Computed values

SrSn2As2 (R-3m); r2SCAN+rVV10 (remark: without LO-TO splitting); highest zone-center phonon: 195 cm⁻¹